Simulation summary

With r2SCAN, we obtain for Tm2SiO5 in P21/c (remark: 4f moments left out) a magnetization M of 0.00 μ_B/atom.
With r2SCAN, we obtain for La2AsO2 in Cmce, no. 64 an average volume per atom of 22.5 Å³ per atom.
Calculations on the (−111) facet of monoclinic HfO2 after addition of 1 carbon, 2 fluorine and 3 hydrogen atoms (geometry 567991) with PBEsol yield an energy relative to the starting structure of -5.80 eV.
Calculations on the (110) surface of SrCa2SnO in P4/mmm (another cut) with r2SCAN yield a specific surface energy of 1.25 J/m².
With PBEsol, we obtain for Si: silicon with 2 C and 1 H added, and 2 Si removed, in charge state +1, structure d29204 an energy relative to the starting structure of -2.17 eV.
With HSE06 configuration-coordinate curves (equal parabolas), with PBE+U band edges corrected to HSE06, we obtain for Mg in Al24Ga12N36 a hole capture barrier of 0.0181 eV.
With r2SCAN+rVV10, we obtain for CsAgBr2 in P-4m2, no. 115 an E_form of -1.22 eV/atom.
Calculations on Ba2Ni2CuN2 in Cmce, no. 64 with r2SCAN yield an average volume per atom of 19.7 Å³ per atom.
Calculations on the NV⁻ centre (cap: 3 × Ge) in (−2, −2, +1.2)%-strained 3C-SiC with r2SCAN with broken-symmetry determinants yield a singlet–triplet splitting E(singlet) − E(triplet) of 0.20 eV.
Calculations on a (100) slab of argutite (GeO2) with r2SCAN+rVV10 yield an E_vac − E_VBM (semilocal DFT) of 8.65 eV and a semilocal EA of 6.08 eV.
Calculations on RuBe2Si in F-43m, no. 216 with r2SCAN yield a magnetization M of 0.00 μ_B/atom.
With PBEsol, we obtain for the cation-first Al4AsSb3-on-In2PAs heterojunction at a strain of +0.9% an abs(ε_barrier) of 0.0150 %.
Calculations on a neutral O vacancy (VO) in NaMn2O4 in P2/m, no. 10 with r2SCAN+U yield a net moment change per monovacancy (ΔM_vac) of 2 μ_B.
Calculations on AcPdP in P-6m2, no. 187 with r2SCAN yield an E_form of -1.37 eV/atom.
Calculations on LaNi4Al in Cmmm with r2SCAN yield an E_form of -0.42 eV/atom. Experimentally, LaNi4Al (P6/mmm) has a formation enthalpy of -246.8 kJ/mol (298 K).
Calculations on LiLaGe in P-62m with PBE yield an average volume per atom of 23.9 Å³ per atom.
Calculations on Nd2ZrC2Se in P63/mmc with HSE06 (remark: 4f levels left out) yield a calculated energy band gap of 0.00 eV.
Calculations on Ca2ScHfSb2 in P-4m2, no. 115 with r2SCAN yield an E_form of -0.86 eV/atom.
Calculations on NiAs-type CuSn in P63/mmc with r2SCAN yield a magnetization M of 0.00 μ_B/atom.
Calculations on Ga2AsSb strained by +0% and capped with GaInAs2, anion layer first with PBE (remark: positive if it keeps its carrier in the second material) yield a valence band edge offset of 0.301 eV and a conduction band edge discontinuity at the interface of -0.236 eV.
With PBE, we obtain for the (111) surface of Y2RuPd in Fm-3m a specific surface energy of 1.32 J/m².
Calculations on BaRh2Si2 in I4/mmm with r2SCAN yield a magnetization M of 0.00 μ_B/atom.
With r2SCAN, we obtain for ScTiN2 in R-3m, no. 166 a density of 4.87 g cm⁻³, an energy relative to competing phases of -1 meV atom⁻¹ and a cohesive energy of the solid of 6.64 eV/atom.
With r2SCAN+rVV10, we obtain for ZrPdBi in F-43m, no. 216 a magnetization M of 0.00 μ_B/atom.